{"formula": "InGaZnO4 (amorphous)", "case": "Ga atom (bonded to 5 O; 3.94 Å from the defect) at an O vacancy holding one H (charge +1; as H on metal; the missing O was bonded to 1 Ga and 2 Zn; nearest metals Ga at 1.7 Å, Zn at 2.2 Å, Zn at 2.3 Å, Ga at 3.2 Å and Ga at 3.4 Å)", "xc": "LAK on r²SCAN geometries", "remark": "such values missed their lab check; a learned potential made the glass", "⁷¹Ga NMR quadrupolar coupling parameter C_Q [MHz]": 25.9}
{"formula": "amorphous indium gallium zinc oxide with an atomic ratio of In:Ga:Zn = 4:2:3", "case": "Ga atom (bonded to 4 O; 2.77 Å from the defect) at interstitial H (charge -1; as H on metal; nearest metals In at 1.8 Å, Zn at 1.8 Å, Ga at 2.8 Å, In at 2.9 Å and Zn at 3.0 Å)", "xc": "HSE06 on r²SCAN geometries", "remark": "such values missed their lab check; a learned potential made the glass; usually not the lowest form at this charge", "⁷¹Ga NMR quadrupolar coupling parameter C_Q [MHz]": -24.5}
{"formula": "amorphous indium gallium zinc oxide with an atomic ratio of In:Ga:Zn = 2:3:1", "case": "Ga atom (bonded to 4 O at 1.83 to 1.90 Å), defect-free, quenched sample 1", "xc": "HSE06 on r²SCAN geometries", "remark": "such values missed their lab check; a learned potential made the glass", "⁷¹Ga NMR quadrupolar coupling parameter C_Q [MHz]": 7.8}
{"formula": "amorphous indium gallium zinc oxide with an atomic ratio of In:Ga:Zn = 1:3:2", "case": "Ga atom (bonded to 4 O at 1.80 to 1.93 Å), defect-free, quenched sample 2", "xc": "HSE06 on r²SCAN geometries", "remark": "such values missed their lab check; a learned potential made the glass", "⁷¹Ga NMR quadrupolar coupling parameter C_Q [MHz]": 28.3}
{"formula": "amorphous indium gallium zinc oxide with an atomic ratio of In:Ga:Zn = 1:4:1", "case": "Ga atom (bonded to 4 O at 1.81 to 1.87 Å), defect-free, quenched sample 1", "xc": "HSE06 on r²SCAN geometries", "remark": "such values missed their lab check; a learned potential made the glass", "⁷¹Ga NMR quadrupolar coupling parameter C_Q [MHz]": 19.1}
{"formula": "Ga2O3 (amorphous)", "case": "Ga atom (bonded to 5 O; 3.77 Å from the defect) at interstitial H (charge -1; as a hydroxyl; nearest metals Ga at 2.0 Å, Ga at 2.5 Å, Ga at 2.5 Å, Ga at 3.1 Å and Ga at 3.7 Å)", "xc": "HSE06 on r²SCAN geometries", "remark": "such values missed their lab check; a learned potential made the glass; metals trap two of the electrons, and in HSE06 such forms are almost never as stable as charge +1; the sign means little, as η is near 1", "⁷¹Ga NMR quadrupolar coupling parameter C_Q [MHz]": -18.5}
{"formula": "amorphous Ga-Zn oxide (Ga:Zn = 5:1)", "case": "Ga atom (bonded to 5 O; 3.99 Å from the defect) at an O vacancy holding one H (charge +1; as H on metal; the missing O was bonded to 3 Ga; nearest metals Ga at 1.8 Å, Ga at 2.0 Å, Ga at 2.0 Å, Zn at 3.2 Å and Ga at 3.4 Å)", "xc": "LAK on r²SCAN geometries", "remark": "such values missed their lab check; a learned potential made the glass; includes a lasting rearrangement of the glass", "⁷¹Ga NMR quadrupolar coupling parameter C_Q [MHz]": 19.7}
{"formula": "amorphous InGaO_x (In/Ga = 1/5)", "case": "Ga atom (bonded to 5 O at 1.85 to 2.08 Å), defect-free, quenched sample 2", "xc": "r²SCAN with semicore states", "remark": "such values missed their lab check; a learned potential made the glass", "⁷¹Ga NMR quadrupolar coupling parameter C_Q [MHz]": -13.8}
{"formula": "amorphous indium gallium zinc oxide with an atomic ratio of In:Ga:Zn = 1:1:2", "case": "Ga atom (bonded to 4 O; 3.46 Å from the defect) at an O vacancy (charge +2; the missing O was bonded to 2 Ga and 1 Zn; nearest metals Ga at 2.1 Å, Zn at 2.4 Å, Zn at 3.1 Å, Ga at 3.2 Å and Zn at 3.5 Å)", "xc": "LAK on r²SCAN geometries", "remark": "such values missed their lab check; a learned potential made the glass", "⁷¹Ga NMR quadrupolar coupling parameter C_Q [MHz]": -3.9}
{"formula": "amorphous InGaO_x (In/Ga = 1/1)", "case": "Ga atom (bonded to 4 O; 3.58 Å from the defect) at an O vacancy holding one H (charge +1; as H on metal; the missing O was bonded to 1 In and 2 Ga; nearest metals Ga at 1.7 Å, In at 2.2 Å, Ga at 2.8 Å, In at 3.4 Å and Ga at 3.6 Å)", "xc": "HSE06 on r²SCAN geometries", "remark": "such values missed their lab check; a learned potential made the glass; includes a lasting rearrangement of the glass", "⁷¹Ga NMR quadrupolar coupling parameter C_Q [MHz]": -14.5}